Nb$_3$In (P4/mmm), substitutional Hg impurity at the In site, on 1 of 8 sublattice sites
functional: r2SCAN+SOC
DOS within ~0.4 eV of E$_F$: 0.620 states/eV per atom

Ni6Co8AlRu (I4/mmm)
functional: DFT-LDA
DOS within ~0.4 eV of E$_F$: 1.340 states/eV per atom
degree of spin polarisation around E$_F$: -42.86 %
highest spin moment of any atom: 1.341 μ_B

NbCo$_5$ (F$\bar{4}$3m), substitutional Zr impurity at the Nb site, on 1 of 4 sublattice sites
functional: HISS
remark: doubtful: the cells may be in different spin or electronic states, so their differences needn't come from the stated change
DOS within ~0.4 eV of E$_F$: 0.387 states/eV per atom
degree of spin polarisation around E$_F$: -5.14 %
net μ$_{spin}$ per cell: 28.84 μ_B
highest spin moment of any atom: 2.006 μ_B

Ti2Co2Cu2GaAl (P-4m2), neutral Ti vacancy (site 2 of 2), 32-atom cell
functional: DFT (r2SCAN)
DOS within ~0.4 eV of E$_F$: 0.719 states/eV per atom

FeMn$_2$S$_4$ (Cm), neutral S vacancy defect (site 3 of 3), 28-atom simulation cell
functional: DFT (r2SCAN)
DOS within ~0.4 eV of E$_F$: 0.470 states/eV per atom
degree of spin polarisation around E$_F$: -1.75 %
net μ$_{spin}$ per cell: 5.446 μ_B
highest spin moment of any atom: 4.176 μ_B

Nb2W6Mo3 (C2/m)
functional: BEEF-vdW
DOS within ~0.4 eV of E$_F$: 0.502 states/eV per atom

YHg$_3$ (P6$_3$/mmc), substitutional Au impurity at the Hg site, on 1 of 18 sublattice sites
functional: DFT (PBEsol)
DOS within ~0.4 eV of E$_F$: 0.522 states/eV per atom

MoN (P31c)
functional: MS0
DOS within ~0.4 eV of E$_F$: 0.380 states/eV per atom

Zr$_3$Ir$_2$NiZn$_2$Ga (Cm)
functional: DFT (r2SCAN)
DOS within ~0.4 eV of E$_F$: 0.615 states/eV per atom

TiTaIr2 (P4/mmm), Nb substituting for Ta, 1 in 8
functional: DFT (r2SCAN)
DOS within ~0.4 eV of E$_F$: 0.505 states/eV per atom

Ti4VC2N3 (R3m), O substituting for N (site 3 of 3), 1 in 12
functional: SOGGA11
DOS within ~0.4 eV of E$_F$: 0.394 states/eV per atom

Fe$_2$Co$_2$Pd$_4$As$_3$P (Fmm2)
functional: AM05
DOS within ~0.4 eV of E$_F$: 0.830 states/eV per atom

2H-TaS2 (P63/mmc), P substituting for S, 1 in 16
functional: HSE06+D3(BJ)
remark: doubtful: the cells may differ in a second way, such as a distortion that only some of them made, so their differences needn't come from the stated change
DOS within ~0.4 eV of E$_F$: 0.475 states/eV per atom

Ti$_2$AlC MAX phase (P6$_3$/mmc), substitutional Hf impurity at the Ti site, on 1 of 16 sublattice sites
functional: hybrid DFT (HSE06)
DOS within ~0.4 eV of E$_F$: 0.267 states/eV per atom

Rh$_2$PtIn (I4/mmm), neutral In-on-Pt antisite, 32-atom simulation cell
functional: DFT (PBEsol)
DOS within ~0.4 eV of E$_F$: 0.961 states/eV per atom

CaTi$_2$In$_4$ (I4/mmm)
functional: r2SCAN+SOC
DOS within ~0.4 eV of E$_F$: 0.772 states/eV per atom

HfZr2 (P-62m), Ta substituting for Zr (next to 6 Hf and 6 Zr), 6.25% Ta
functional: DFT (r2SCAN)
DOS within ~0.4 eV of E$_F$: 1.043 states/eV per atom

ordered Hf$_{2.5}$Zr$_{1.5}$N (C2/c), neutral O in an interstitial position, 40-atom simulation cell
functional: DFT (r2SCAN)
DOS within ~0.4 eV of E$_F$: 0.799 states/eV per atom

BaRh$_3$Ge$_2$ (P6/mmm), substitutional La impurity at the Ba site, on 1 of 6 sublattice sites
functional: DFT (r2SCAN)
DOS within ~0.4 eV of E$_F$: 0.333 states/eV per atom

ZrFeH (Pmma)
functional: DFT (r2SCAN)
remark: doubtful: the cells may be in different spin or electronic states, so their differences needn't come from the stated change
DOS within ~0.4 eV of E$_F$: 0.452 states/eV per atom
isotropic shear modulus μ (Hill approximation): 67.15 GPa
VRH Young's modulus: 171.0 GPa

Y$_2$In$_5$Sn (Pbam), neutral O in an interstitial position, 32-atom simulation cell
functional: DFT (r2SCAN)
DOS within ~0.4 eV of E$_F$: 0.408 states/eV per atom

Mg$_{19}$Sn$_2$In$_3$ (P1), near pair
functional: DFT (r2SCAN)
DOS within ~0.4 eV of E$_F$: 0.397 states/eV per atom

Sc$_2$Co$_6$B (Fm$\bar{3}$m), neutral B vacancy defect, 36-atom simulation cell
functional: DFT (PBEsol)
DOS within ~0.4 eV of E$_F$: 1.194 states/eV per atom
degree of spin polarisation around E$_F$: -51.95 %
net μ$_{spin}$ per cell: 20.05 μ_B
highest spin moment of any atom: 1.288 μ_B

Sr$_2$IrAuIn$_4$ (Amm2), neutral In vacancy defect (12-fold site), 32-atom simulation cell
functional: DFT (PBEsol)
DOS within ~0.4 eV of E$_F$: 0.505 states/eV per atom

Ag2Cu2O3 (Fddd)
functional: BEEF-vdW
DOS within ~0.4 eV of E$_F$: 0.382 states/eV per atom
degree of spin polarisation around E$_F$: 15.41 %
highest spin moment of any atom: 0.239 μ_B

Mg$_3$In$_2$Sn$_3$ (P$\bar{1}$), substitutional Cd impurity at the Sn site (next to 4 In, 6 Mg and 2 Sn), on 1 of 12 sublattice sites
functional: vdW-DF3-opt2
DOS within ~0.4 eV of E$_F$: 0.398 states/eV per atom

K$_3$ScTa$_2$O$_9$ (P$\bar{3}$m1), substitutional W impurity at the Ta site, doped with 25% tungsten
functional: mBEEF
DOS within ~0.4 eV of E$_F$: 0.493 states/eV per atom

FeCo$_2$Ni (P3m1), substitutional Zn impurity at the Co site (site 2 of 6), doped with 16.7% zinc
functional: MS0
DOS within ~0.4 eV of E$_F$: 0.787 states/eV per atom
degree of spin polarisation around E$_F$: -49.89 %
net μ$_{spin}$ per cell: 17.71 μ_B
highest spin moment of any atom: 2.686 μ_B

gamma-Nb$_4$N$_3$, substitutional Co impurity at the Nb site (4-fold site), doped with 25% cobalt
functional: DFT (r2SCAN)
DOS within ~0.4 eV of E$_F$: 0.634 states/eV per atom

MgV$_4$AlC$_2$ (P$\bar{6}$m2), neutral Al-on-vanadium antisite (site 1 of 2), 32-atom simulation cell
functional: v2-sregTM
DOS within ~0.4 eV of E$_F$: 0.608 states/eV per atom

YFe$_2$O$_4$ (P2/m), substitutional Ni impurity at the Fe site, on 1 of 8 sublattice sites
functional: DFT (PBEsol)
remark: doubtful: the moment doesn't fit the electron count, so bands are partly filled on this k-mesh
DOS within ~0.4 eV of E$_F$: 0.464 states/eV per atom
degree of spin polarisation around E$_F$: -0.68 %
net μ$_{spin}$ per cell: 2.911 μ_B
highest spin moment of any atom: 3.459 μ_B

Mn$_3$Fe$_3$Ge$_2$ (P$\bar{6}$m2), substitutional In impurity at the Ge site (site 1 of 2), on 1 of 6 sublattice sites
functional: hybrid DFT (HSE06)
remark: doubtful: the cells may be in different spin or electronic states, so their differences needn't come from the stated change
DOS within ~0.4 eV of E$_F$: 0.327 states/eV per atom
degree of spin polarisation around E$_F$: -22.38 %
net μ$_{spin}$ per cell: 60.2 μ_B
highest spin moment of any atom: 3.910 μ_B